Simulation summary

According to DFT-r2SCAN, CuGe2P3 (space group Cc) has an optical permittivity ε_opt of 15.9, an ε_ion of 1.33, a real part of the refractive index of 3.99, a birefringence δ of 0.202, a R (below Eg) of 0.359 and an αel of 22.8 Å³ per formula unit.

According to r2SCAN+rVV10, C8H10Br2MnN4O2 (space group C2/c) has a mean on-site interatomic force constant (IFC) for Mn of 109 N/m, a mean on-site interatomic force constant (IFC) for C of 823 N/m, a mean on-site interatomic force constant (IFC) for O of 549 N/m, a mean on-site interatomic force constant (IFC) for N of 634 N/m, a mean on-site interatomic force constant (IFC) for H of 248 N/m and a mean on-site interatomic force constant (IFC) for Br of 45 N/m.